First-principles data

Formula & Symmetry & Functional & Remark & Result \\
\hline
GeInKO4 & P2_1/m, no. 11 & r²SCAN & - & NN Ge–O separation 1.74 Å; NN In–O separation 2.16 Å; NN K–O separation 2.54 Å \\
lanthanum platinum zinc silicide (La2Pt3ZnSi4) & P-4m2, no. 115 & r²SCAN & - & K0 139 GPa \\
Ba3Bi4 & Cmcm & r2SCAN+rVV10 & - & imaginary part of the dielectric constant due to interband transitions at 0.5 eV 31; imaginary part of the dielectric constant due to interband transitions at 0.75 eV 11; imaginary part of the dielectric constant due to interband transitions at 1 eV 12; imaginary part of the dielectric constant due to interband transitions at 1.25 eV 19; imaginary part of the dielectric constant due to interband transitions at 1.5 eV 24; imaginary part of the dielectric constant due to interband transitions at 2 eV 17 \\
intermetallic Pt2AgZn6 & C2/m, no. 12 & r²SCAN & metallic, and in good metals electrons carry most of the heat & bulk modulus divided by modulus of rigidity 3.56; speed of sound (longitudinal) 4.07 km s⁻¹; S-wave velocity VS 1.84 km s⁻¹; mean acoustic wave velocity 2.07 km s⁻¹; Debye characteristic temperature 254 K; κph,min 0.73 W m-1 K-1 \\